* C<sub>14</sub>H<sub>18</sub>Fe [P-1]: r2SCAN+rVV10 average volume of iron atoms by Bader partitioning 10.5 Å^3, average volume of carbon atoms by Bader partitioning 9.3 Å^3, average volume of hydrogen atoms by Bader partitioning 6.9 Å^3
* Ag2MgF5 [Pbcn]: r²SCAN average volume of silver atoms by Bader partitioning 18.2 Å^3, average volume of magnesium atoms by Bader partitioning 4.5 Å^3, average volume of fluorine atoms by Bader partitioning 14.6 Å^3
* Ca<sub>3</sub>CuAl<sub>3</sub> [C2/m]: r²SCAN average volume of calcium atoms by Bader partitioning 16.1 Å^3, average volume of copper atoms by Bader partitioning 29.3 Å^3, average volume of aluminum atoms by Bader partitioning 31.7 Å^3
* Pd<sub>2</sub>AgBi [P4/mmm]: r²SCAN average volume of palladium atoms by Bader partitioning 17.9 Å^3, average volume of silver atoms by Bader partitioning 17.0 Å^3, average volume of bismuth atoms by Bader partitioning 20.5 Å^3
* LaNi4Ga6 [P-6m2]: r²SCAN average volume of lanthanum atoms by Bader partitioning 20.9 Å^3, average volume of nickel atoms by Bader partitioning 14.1 Å^3, average volume of gallium atoms by Bader partitioning 14.7 Å^3
* V6CoAs [Pm-3]: r²SCAN average volume of vanadium atoms by Bader partitioning 11.3 Å^3, average volume of cobalt atoms by Bader partitioning 15.7 Å^3, average volume of arsenic atoms by Bader partitioning 18.5 Å^3
* K<sub>2</sub>PuF<sub>6</sub> [Immm]: r2SCAN+U average volume of potassium atoms by Bader partitioning 18.8 Å^3, average volume of plutonium atoms by Bader partitioning 15.4 Å^3, average volume of fluorine atoms by Bader partitioning 15.5 Å^3
* AgSe<sub>2</sub>O<sub>5</sub> [Pbcn]: r²SCAN average volume of silver atoms by Bader partitioning 15.9 Å^3, average volume of selenium atoms by Bader partitioning 15.1 Å^3, average volume of oxygen atoms by Bader partitioning 15.2 Å^3
* LaNiSi [P2<sub>1</sub>3]: r²SCAN average volume of lanthanum atoms by Bader partitioning 22.6 Å^3, average volume of nickel atoms by Bader partitioning 18.1 Å^3, average volume of silicon atoms by Bader partitioning 19.6 Å^3
* Rb3AcSc2Te6 [C2/m]: r2SCAN+rVV10 average volume of rubidium atoms by Bader partitioning 30.0 Å^3, average volume of scandium atoms by Bader partitioning 12.4 Å^3, average volume of actinium atoms by Bader partitioning 27.1 Å^3, average volume of tellurium atoms by Bader partitioning 49.9 Å^3
* VS2I2 [P-1]: r2SCAN+rVV10 average volume of vanadium atoms by Bader partitioning 9.8 Å^3, average volume of sulfur atoms by Bader partitioning 23.5 Å^3, average volume of iodine atoms by Bader partitioning 40.3 Å^3
* Sr3Ir4In4 [I-43m]: r²SCAN average volume of strontium atoms by Bader partitioning 20.9 Å^3, average volume of iridium atoms by Bader partitioning 25.6 Å^3, average volume of indium atoms by Bader partitioning 26.5 Å^3